Simulation summary

| Compound | Case | Functional | Remark | Result |
|---|---|---|---|---|
| amorphous In-Ga-Zn-O (In:Ga:Zn = 1:4:1) | O atom (bonded to 2 Ga and 1 Zn; 3.94 Å from the defect) at an O vacancy (charge +2; the missing O was bonded to 2 Ga and 1 Zn; nearest metals Ga at 2.2 Å, Zn at 2.5 Å, Ga at 2.9 Å, Ga at 3.0 Å and Ga at 3.2 Å) | HSE06 on r2SCAN geometries | such values missed their lab check; a learned potential made the glass; includes a lasting rearrangement of the glass | ¹⁷O quadrupolar coupling constant C_Q 4.31 MHz |
| amorphous In-Ga mixed oxide with a molar In-to-Ga ratio of 3:1 | O atom (bonded to 2 In and 1 Ga at 1.87 to 2.11 Å), no defects, quench #6 | LAK on r2SCAN geometries | such values missed their lab check; a learned potential made the glass | ¹⁷O quadrupolar coupling constant C_Q 3.12 MHz |
| amorphous In-Ga mixed oxide with a molar In-to-Ga ratio of 1:1 | O atom (bonded to 1 In and 2 Ga at 1.85 to 2.25 Å), no defects, quench #6 | LAK on r2SCAN geometries | such values missed their lab check; a learned potential made the glass | ¹⁷O quadrupolar coupling constant C_Q 4.82 MHz |
| amorphous Ga2O3 (a-Ga2O3) | O atom (bonded to 3 Ga at 1.84 to 2.06 Å), no defects, quench #7 | LAK on r2SCAN geometries | such values missed their lab check; a learned potential made the glass | ¹⁷O quadrupolar coupling constant C_Q 4.87 MHz |
| amorphous In-Ga-Zn oxide (In:Ga:Zn = 4:1:1) | O atom (neighbours In at 2.03 Å (which has 5 O), In at 2.12 Å (5 O), In at 2.17 Å (5 O); 2.7 Å from the defect) at an O vacancy (charge 0; the missing O was bonded to 3 In; nearest metals In at 1.7 Å, In at 2.1 Å, In at 2.5 Å, In at 3.1 Å and In at 3.1 Å) | r²SCAN | such values missed their lab check; a learned potential made the glass; it may ionize in a larger cell | ¹⁷O quadrupolar coupling constant C_Q 5.11 MHz; EFG tensor asymmetry 0.45 |
| amorphous In-Zn mixed oxide with a molar In-to-Zn ratio of 1:2 | O atom (bonded to 2 In and 2 Zn; 3.30 Å from the defect) at an O vacancy (charge +2; the missing O was bonded to 1 In and 3 Zn; nearest metals Zn at 2.0 Å, Zn at 2.1 Å, Zn at 2.5 Å, In at 2.8 Å and In at 2.9 Å) | r²SCAN | such values missed their lab check; a learned potential made the glass; includes a lasting rearrangement of the glass | ¹⁷O quadrupolar coupling constant C_Q -4.02 MHz; EFG tensor asymmetry 0.54 |
| amorphous InGaZnO4 (a-InGaZnO4) | O atom (bonded to 3 In and 1 Ga; 3.40 Å from the defect) at an O vacancy with one H 3.5 Å away (charge -1; as H on metal; the missing O was bonded to 3 In and 1 Ga; the metals nearest to the vacant site are In at 1.6 Å, In at 1.8 Å, In at 2.2 Å, Zn at 3.5 Å and Ga at 3.6 Å) | HSE06 on r2SCAN geometries | such values missed their lab check; a learned potential made the glass; metals trap two of the electrons, and in HSE06 such forms are almost never as stable as charge +1 | ¹⁷O quadrupolar coupling constant C_Q 1.69 MHz |
| amorphous Ga-Zn mixed oxide with a molar Ga-to-Zn ratio of 2:1 | O atom (bonded to 2 Ga and 1 Zn; 2.86 Å from the defect) at an O vacancy with one H 3.4 Å away (charge +1; as H on metal; the missing O was bonded to 2 Ga and 1 Zn; the metals nearest to the vacant site are Ga at 1.7 Å, Ga at 2.0 Å, Zn at 2.1 Å, Ga at 3.3 Å and Zn at 3.4 Å) | LAK on r2SCAN geometries | such values missed their lab check; a learned potential made the glass; the sign means little, as η is near 1 | ¹⁷O quadrupolar coupling constant C_Q -4.24 MHz |
| amorphous Ga-Zn oxide (Ga:Zn = 1:2) | O atom (bonded to 1 Ga and 3 Zn; 2.70 Å from the defect) at interstitial H (charge -1; as a hydroxyl; nearest metals Zn at 2.4 Å, Zn at 2.6 Å, Zn at 2.6 Å, Zn at 2.6 Å and Zn at 2.7 Å) | r²SCAN | such values missed their lab check; a learned potential made the glass; metals trap two of the electrons, and in HSE06 such forms are almost never as stable as charge +1; includes a lasting rearrangement of the glass | ¹⁷O quadrupolar coupling constant C_Q -2.09 MHz; EFG tensor asymmetry 0.46 |
| amorphous In-Ga-Zn-O (In:Ga:Zn = 1:2:1) | O atom (bonded to 1 In and 2 Ga at 1.85 to 2.16 Å), no defects, quench #7 | r2SCAN with semicore states | such values missed their lab check; a learned potential made the glass | ¹⁷O quadrupolar coupling constant C_Q 5.76 MHz |
| amorphous In-Ga-Zn-O (In:Ga:Zn = 3:1:1) | O atom (bonded to 2 In and 2 Zn; 2.56 Å from the defect) at interstitial H (charge +1; as a hydroxyl; nearest metals Zn at 2.3 Å, Zn at 2.5 Å, In at 2.6 Å, In at 2.8 Å and In at 2.8 Å) | r²SCAN | such values missed their lab check; a learned potential made the glass; includes a lasting rearrangement of the glass | ¹⁷O quadrupolar coupling constant C_Q -2.83 MHz; EFG tensor asymmetry 0.67 |
| amorphous Ga-Zn oxide (Ga:Zn = 5:1) | O atom (bonded to 3 Ga at 1.85 to 2.02 Å), defect-free, quenched sample 3 | r2SCAN with semicore states | such values missed their lab check; a learned potential made the glass | ¹⁷O quadrupolar coupling constant C_Q 4.90 MHz |
| amorphous In-Ga-Zn-O (In:Ga:Zn = 2:3:1) | O atom (bonded to 1 In, 1 Ga and 1 Zn; 2.83 Å from the defect) at an O vacancy holding one H (charge +1; as H on metal; the missing O was bonded to 2 In and 1 Ga; nearest metals Ga at 1.9 Å, In at 1.9 Å, In at 2.5 Å, Ga at 2.9 Å and Zn at 3.0 Å) | r²SCAN | such values missed their lab check; a learned potential made the glass | ¹⁷O quadrupolar coupling constant C_Q 5.88 MHz; EFG tensor asymmetry 0.54 |
| amorphous In-Zn mixed oxide with a molar In-to-Zn ratio of 1:5 | O atom (bonded to 4 Zn; 2.59 Å from the defect) at interstitial H (charge -1; as H on metal; nearest metals Zn at 1.7 Å, Zn at 1.8 Å, Zn at 2.2 Å, Zn at 2.7 Å and Zn at 2.7 Å) | LAK on r2SCAN geometries | such values missed their lab check; a learned potential made the glass; usually not the lowest form at this charge | ¹⁷O quadrupolar coupling constant C_Q 2.17 MHz |
| amorphous Ga-Zn mixed oxide with a molar Ga-to-Zn ratio of 1:1 | O atom (bonded to 1 Ga and 3 Zn; 2.58 Å from the defect) at interstitial H (charge -1; as a hydroxyl; nearest metals Zn at 2.4 Å, Zn at 2.5 Å, Ga at 2.6 Å, Ga at 2.8 Å and Zn at 3.0 Å) | r²SCAN | such values missed their lab check; a learned potential made the glass; metals trap two of the electrons; includes a lasting rearrangement of the glass; the sign means little, as η is near 1 | ¹⁷O quadrupolar coupling constant C_Q -3.56 MHz; EFG tensor asymmetry 0.95 |
| amorphous In-Ga oxide (In:Ga = 1:2) | O atom (bonded to 4 In at 2.13 to 2.38 Å), defect-free, quenched sample 4 | r2SCAN with semicore states | such values missed their lab check; a learned potential made the glass | ¹⁷O quadrupolar coupling constant C_Q 2.91 MHz |